Calculated properties

With GGA-PBEsol, we obtain for the 8-formula-unit cell of brookite TiO2 with 2 Ge substituted for Ti (1 SQS cell, stress = 0) (remark: the same calculation in r2SCAN+rVV10 missed its lab check; these methods wrongly put other TiO2 phases below rutile; the brookite cell's phonons weren't tested) an energy difference ΔE relative to the rutile structure of -20.6 meV per formula unit.
Calculations on α-PbO2-type SnO2 (fully relaxed) with GGA-PBEsol (remark: the same calculation in r2SCAN+rVV10 missed its lab check; the α-PbO2-type cell's phonons weren't tested) yield an energy difference ΔE relative to the rutile structure of 42.0 meV per formula unit.